Computed values

* tetragonal CaFeIrGe₂ (space group I4̄m2, no. 119), (100)-plane biaxial strain: +1.5%: DFT (PBEsol) magnetization M 0.18 μB/atom
* trigonal In₂Al₄N₃As₃ (space group P3m1, no. 156), strained +4.5% in shear between [0001] and [11̄00]: DFT (PBEsol) electronic density of states near the Fermi level (within about 0.4 eV) 0.123 states/eV per atom, strain energy 3.017 meV/atom, stress in shear 1.296 GPa
* monoclinic Cs₂SiS₃ (space group C2/m, no. 12), under uniaxial strain of +1% in the [100] direction: hybrid DFT (HSE06) (remark: doubtful) hole eff. mass (directional harmonic avg.) 2.338 m_0
* tetragonal VMo₅Si₂ (space group P4̄m2, no. 115): DFT (r2SCAN) electronic density of states near the Fermi level (within about 0.2 eV) 0.470 states/eV per atom
* RhBO3 (space group R-3c): DFT (r2SCAN) volume 9.0 Å³ per atom
* Ti2Ag (space group I4/mmm): DFT (r2SCAN) a 2.942 angstrom, cell length c 11.84 angstrom, density ρ 6.598 g/cm3, nearest-neighbor distance averaged over all atoms 2.830 angstrom, shortest Ag–neighbor distance in the first coordination shell 2.907 angstrom, longest Ag bond length in the first coordination shell 2.942 angstrom [lab value: a = 2.96, c = 11.85 Å (MoSi2 type (C11b), converted to the accepted unit cell)]
* tetragonal RhPd (space group I4₁/amd, no. 141): DFT (r2SCAN) a 3.856 angstrom, cell length c 7.713 angstrom, density ρ 12.13 g/cm3, nearest-neighbor distance averaged over all atoms 2.726 angstrom, shortest Pd–neighbor distance in the first coordination shell 2.726 angstrom, longest Pd bond length in the first coordination shell 2.727 angstrom
* monoclinic PdTlSe (space group C2/m, no. 12): DFT (PBEsol) (remark: doubtful: it relaxed to a cell whose proportions differ from the given one's by over 8%) enthalpy of formation -0.31 eV/atom
* monoclinic cadmium metaniobate (space group C2/m, no. 12): DFT (r2SCAN) volume 13.4 Å³ per atom
* α-quartz SiO2 (space group P3221): vdW-DF-C09 (remark: doubtful) hole eff. mass (directional harmonic avg.) 3.640 m_0
* trigonal Hf₄TiSe₅Te₅ (space group P3m1, no. 156), under uniaxial strain of -1.5% in the [11̄00] direction: r2SCAN+rVV10 volume 27.1 Å³ per atom
* trigonal InAlPAs (space group P3m1, no. 156): DFT (r2SCAN) hole eff. mass (directional harmonic avg.) 0.237 m_0, GH 37.85 GPa, modulus of elasticity (Hill average) 96.50 GPa, elastic modulus C11 124.6 GPa, elastic modulus C12 48.63 GPa
* PdPtGe (space group P63mc), +2.4% biaxial strain in the (0001) plane, other dimensions held: DFT (PBEsol) electronic density of states near the Fermi level (within about 0.2 eV) 0.374 states/eV per atom, strain energy 22.80 meV/atom, average of the two in-plane principal stresses (tension taken as positive) 9.390 GPa
* Ti₂AlC MAX phase (space group P6₃/mmc, no. 194), (101̄0)-plane biaxial strain: +1.5%: DFT (r2SCAN) electronic density of states near the Fermi level (within about 0.2 eV) 0.328 states/eV per atom, strain energy 6.570 meV/atom, average of the two in-plane principal stresses (tension taken as positive) 4.922 GPa
* tetragonal Rb₂TiBrCl₅ (space group I4mm, no. 107), under uniaxial strain of +1.5% in the [110] direction: DFT (r2SCAN) volume 28.7 Å³ per atom
* tetragonal La₄Pb₂O (space group I4/mmm, no. 139): DFT (PBEsol) (remark: doubtful: the average over energy may be far from the value at the Fermi level itself, and can even change the other way) electronic density of states near the Fermi level (within about 0.2 eV) 1.186 states/eV per atom
* tetragonal Sc₄MgZnGa₂ (space group P4/mmm, no. 123): DFT (PBEsol) enthalpy of formation -0.46 eV/atom
* tetragonal Sc₅Cu₄Al (space group P4/mmm, no. 123), under uniaxial strain of +4.5% in the [100] direction, other dimensions fixed: HISS electronic density of states near the Fermi level (within about 0.2 eV) 0.507 states/eV per atom
* orthorhombic Hg₂Pb₃S₃Se₂ (space group Imm2, no. 44): PET-OMat-S (machine-learned potential) lowest Γ-point phonon frequency excluding acoustic modes (imaginary reported as negative) -86.82 cm^-1
* rhombohedral Mg₂HfGeO₆ (space group R3, no. 146), R3 ordered phase, 23% dissimilar pairs: MACE-MPA-0 (machine-learned potential) enthalpy of formation -2.71 eV/atom
* tetragonal HfFeIr₂ (space group P4/mmm, no. 123): MACE-MPA-0 (machine-learned potential) lowest Γ-point phonon frequency excluding acoustic modes (imaginary reported as negative) 70.74 cm^-1
* L21 MnCo₂Ge, (111)-plane biaxial strain: -1%: DFT (PBEsol) magnetization M 1.25 μB/atom [lab value: unstrained MnCo2Ge (Fm-3m): saturation moment per atom 1.27 μB (low temperature compared to Tc, SQUID magnetometry)]
* rhombohedral Pb₃Hg₂S₄Te (space group R3m, no. 160), at 4 gigapascals: DFT (r2SCAN) a 4.110 angstrom, cell length c 49.82 angstrom, density ρ 8.741 g/cm3, nearest-neighbor distance averaged over all atoms 2.864 angstrom, shortest Hg–neighbor distance in the first coordination shell 2.778 angstrom, longest Hg bond length in the first coordination shell 2.965 angstrom
* monoclinic Mo₃S₃SeTe₂ (space group Cm, no. 8): rev-vdW-DF2 hole eff. mass (directional harmonic avg.) 1.061 m_0